Calculations on PbGe3O8 (C2/m) with PBEsol yield a hole conductivity effective mass (directional harmonic mean) of 1.496 m_0, a shear modulus (VRH average) of 98.95 GPa, a polycrystalline Young's modulus (Hill) of 254.2 GPa, a Voigt-Reuss-Hill Poisson ratio ν_VRH of 0.285 and a speed of sound (longitudinal, polycrystalline) of 6.708 km s⁻¹.

Calculations on SrCaFe2O4 (I4/mmm) with PET-OMat-S (machine-learned potential) yield a shear modulus (VRH average) of 55.50 GPa, a polycrystalline Young's modulus (Hill) of 140.5 GPa, a second-order elastic constant C11 of 278.5 GPa, a second-order elastic constant C12 of 61.76 GPa, a second-order elastic constant C13 of 27.32 GPa and a second-order elastic constant C33 of 154.8 GPa.

With optPBE-vdW, we obtain for CoIr2Ge4 (C2/m) (remark: doubtful: it includes the strain energy of another functional's geometry) a formation energy of -0.18 eV atom⁻¹.

With HSE06+D3(BJ), we obtain for InSiTe3 (P-31m) (+3% shear strain between [11-20] and [1-100]) a calculated electronic band gap of 0.90 eV.

With r2SCAN, we obtain for MnPt3Ni4 (P4/mmm) (-0.5% biaxial strain in the (001) plane) (remark: not the ground state) a mean atomic volume of 12.9 Å3/atom.

With r2SCAN, we obtain for CaLaRu4Ge4 (P4/mmm) a B0 of 117 GPa.

With PBEsol, we obtain for SrZrO3 (R3c) a mass per unit volume of 5.465 g cm⁻³, an avg. NN distance rNN of 2.166 angstrom, an a of 5.815 angstrom, a lattice constant c of 14.12 angstrom and an average distance from the Zr site to its 6 nearest neighbors of 2.089 angstrom. As measured, SrZrO3 (Pnma) has a density of 5.48 g/cm³.

Calculations on TiWAlC (P-6m2) with PBEsol yield a formation energy of -0.49 eV atom⁻¹.

With PET-OMat-S (machine-learned potential), we obtain for Bi2YInO6 (Pc) (+2.4% biaxial strain in the (001) plane) an energy relative to the unstrained structure of 9.397 meV atom⁻¹ and a mean in-plane stress σ∥ (positive = tensile) of 4.109 GPa.

Calculations on Sc2TiN3 (Cmmm) with r2SCAN+SOC yield a mean atomic volume of 10.7 Å3/atom.

With HSE06, we obtain for B20 RuGe (P2_13) (-0.75% uniaxial strain along [001]) (remark: doubtful) a photon energy at which the absorption coefficient reaches 10 μm⁻¹ of 0.646 eV, an optical reflectivity at a wavelength of 589 nm of 49.98 %, a n(589 nm) of 4.797, an extinction coefficient κ (λ = 589 nm) of 2.181, a n(193 nm) of 2.720 and an extinction coefficient κ (λ = 193 nm) of 2.683.

With r2SCAN, we obtain for CsMg4SbAs2 (P4/mmm) (-1% biaxial strain in the (100) plane) (remark: doubtful) an electron band mass of 0.24 m_0.

With HSE06, we obtain for Cs2TlPO4 (Imm2) a photon energy at which the absorption coefficient reaches 10 μm⁻¹ of 5.035 eV, an optical reflectivity at a wavelength of 589 nm of 7.266 %, a n(589 nm) of 1.738, an extinction coefficient κ (λ = 589 nm) of 0.000, a n(193 nm) of 2.046 and an extinction coefficient κ (λ = 193 nm) of 0.444.

Calculations on Sr2MgSn3 (Cm) with PBEsol yield a B0 of 38 GPa.

Calculations on Co2Pt3Ni2 (I4mm) (+2.4% uniaxial strain along [110]) with r2SCAN (remark: doubtful: the cells may be in different spin or electronic states, so their differences needn't come from the stated change) yield a min. Co–1NN distance of 2.400 angstrom and a mean lateral strain ε_lat of -1.041 %.

Calculations on Gd3Al5O12 garnet with PBEsol yield a B0 of 178 GPa.